DFT results

* Hg2Pb2STe3 (space group P3m1): MACE-MPA-0+D3(BJ) (machine-learned potential) cell volume per atom 37 Å3/atom
* Au5Zn3 (space group P4/mmm), +0.5% biaxial strain in the (001) plane: r2SCAN+D4 cell volume per atom 16 Å3/atom
* Bi2OTi6 (space group C2/m): HSE06 near-Fermi-level density of states (DOS, window half-width ≈ 0.2 eV) 0.533 states/eV per atom
* Sr3In4O9 (space group R32): EV93 (remark: doubtful) mh* (harmonic average over directions) 2.117 m_0
* Mn2FePtNi2 (space group P4mm): PBEsol R at 589 nm 58.63 %, Im(ñ) at 589 nm 3.621, real refractive index (193 nm) 1.205, Im(ñ) at 193 nm 1.803
* CdS3SeZn3 (space group Cm): N12 ΔHf -0.7 eV atom⁻¹
* Pt5SSe8Te (space group P3m1): rev-vdW-DF2 ΔHf -0.4 eV atom⁻¹
* NpTe2 (space group P4/nmm): LDA magnetic moment per atom 1.3 μB per atom
* NiPt2Ru3 (space group P3m1): SevenNet-l3i5 (machine-learned potential) cell volume per atom 14 Å3/atom
* BGaN2 (space group P-6m2): r²SCAN calculated band gap 0.0 eV
* Xe (space group Im-3m), under +3.6% shear between [001] and [110]: rVV10 E(ε) − E(0) 1.272 meV atom⁻¹, τ 0.203 GPa
* CrGe4Ti3 (space group R-3m): r²SCAN magnetic moment per atom 0.3 μB per atom
* GaIn2Sb3 (space group C2/c): r²SCAN (remark: doubtful: the k-mesh, or the interpolation on it, may be too coarse) unit-cell parameter a 7.300 Å, b-axis length 12.62 Å, lattice parameter c 7.359 Å
* AgCa8CuPd6 (space group Fmm2), (100) biaxial strain, ε∥ = -4.5%, ε⊥ = 0: vdW-DF near-Fermi-level density of states (DOS, window half-width ≈ 0.4 eV) 0.372 states/eV per atom
* CsH5O8P2 (space group P-1), -1.5% (100) biaxial strain: HSE06 calculated direct band gap 7.726 eV
* Mn2NbO6 (space group C2/m): rVV10 cell volume per atom 12 Å3/atom
* GaMn2Mo (space group Fm-3m): r2SCAN+SOC (remark: doubtful) near-Fermi-level density of states (DOS, window half-width ≈ 0.2 eV) 0.458 states/eV per atom, highest spin magnetic moment among all atomic sites 3.445 μB, maximum absolute local orbital moment 0.008 μB
* Al4CoIr2Ni (space group P4/mmm): HSE06 near-Fermi-level density of states (DOS, window half-width ≈ 0.2 eV) 0.228 states/eV per atom
* InO7ScSi2 (space group Imma): PBEsol electron band mass 0.43 m_0
* TaRh (space group R-3m): r²SCAN ρ 14.87 g/cm^3, mean nearest-neighbour distance 2.778 Å, unit-cell parameter a 2.862 Å, lattice parameter c 13.40 Å, minimum distance from Rh to any other atom 2.778 Å
* AlMo (space group C2/m): EAM (force field) (remark: doubtful: it relaxed to a cell whose proportions differ from the given one's by over 8%) cell volume per atom 17 Å3/atom
* AsB4N2P (space group Pmm2): r2SCAN+D3(BJ) median energy of optical excitations 3.566 eV
* MgO3V (space group Cmcm), -3% (010) biaxial strain: OFR2 highest spin magnetic moment among all atomic sites 0.987 μB, median energy of optical excitations 6.936 eV
* HfS6TaZr (space group P3m1): LDA near-Fermi-level density of states (DOS, window half-width ≈ 0.2 eV) 0.305 states/eV per atom
* BaLaMn2S5 (space group P4/mmm), +0.75% (001) biaxial strain: vdW-DF-cx magnetic moment per atom 0.9 μB per atom
* Ca3WO6 (space group P21/c): LC-ωPBE strong optical absorption onset E_onset at 10 μm⁻¹ 10.43 eV, R at 589 nm 7.059 %, real refractive index (589 nm) 1.724, Im(ñ) at 589 nm 0.000, real refractive index (193 nm) 1.840, Im(ñ) at 193 nm 0.000
* CdHg4SeTe4 (space group Imm2), -2% (001) biaxial strain: r²SCAN longest Cd bond length in the first coordination shell 2.844 Å, out-of-plane strain ε⊥ for the (001) orientation 2.766 %
* Y3Ni2Hg3 (space group P-62m): r²SCAN near-Fermi-level density of states (DOS, window half-width ≈ 0.2 eV) 0.634 states/eV per atom
* Cu4GaY (space group Cmmm): r²SCAN near-Fermi-level density of states (DOS, window half-width ≈ 0.2 eV) 0.439 states/eV per atom
* Ti2Co3Al2 (space group R3m): EAM (force field) (remark: doubtful: it relaxed to a cell whose proportions differ from the given one's by over 8%; without LO-TO splitting) highest-frequency Γ mode without LO–TO splitting 306 cm-1
* PbGeAs2 (space group I-42d): PET-OMat-S (machine-learned potential) (remark: doubtful: it relaxed to a cell whose proportions differ from the given one's by over 8%) ΔHf 0.1 eV atom⁻¹
* Pb4S3Te (space group C2/m), +0.75% uniaxial deformation along [100]: PBEsol electron band mass 0.12 m_0